1. tetragonal Y₂Ru₃Si₃ (#129): DFT (r2SCAN) weighted surface energy γ̄ (Wulff shape) 1.42 J m-2, dominant facet family's share of the equilibrium crystal shape (ECS) area 51 %, degree of flatness of the equilibrium particle shape 2.46, elongation of the Wulff shape 1, equilibrium morphology sphericity 0.81, nanoparticle formation energy (size 5 nm) -0.707 eV per atom
2. trigonal PbBiTe₄ (#164): r²SCAN+rVV10 weighted surface energy γ̄ (Wulff shape) 0.30 J m-2, dominant facet family's share of the equilibrium crystal shape (ECS) area 49 %, degree of flatness of the equilibrium particle shape 2.24, elongation of the Wulff shape 1, equilibrium morphology sphericity 0.82, nanoparticle formation energy (size 5 nm) -0.153 eV per atom